We ran DFT-LDA on Ga4AsP2Bi (P-42m) and found that its energy relative to the composition-weighted average of Ga4As3Bi and Ga4P3Bi in their P-43m forms is 2.871 meV/atom.